Calculated properties

cubic Fe₆Be₂H in #225 / r2SCAN meta-GGA / max. atomic moment: 2.35 μB / spontaneous magnetization: 1.93 T / Fermi-level spin polarization magnitude: 56 % / lowest energy among non-FM spin configurations, referenced to FM: 157 meV per magnetic atom